Computed values

| Compound | Symmetry | System | Method | Result |
|---|---|---|---|---|
| Ti4SnN2O | #187 | neutral nitrogen interstitial, relative to the pure elements, supercell of 32 atoms | DFT-PBEsol | defect formation energy 1.04 eV |
| ZrRhAu(100) surface | #107 | thickness t = 8.5 Å | DFT (r2SCAN) | mean distance to the nearest neighbour 2.691 Å; distance between the film's outermost nuclei 6.921 Å; shortest distance between two atoms 2.559 Å |